With SOGGA, we obtain for In2Sc3P4N [Cm] (remark: doubtful: it includes the strain energy of another functional's geometry) a ΔH_mix relative to In2Sc3N5 (C2/m) and In2Sc3P5 (C2/m) of 85.28 meV atom⁻¹.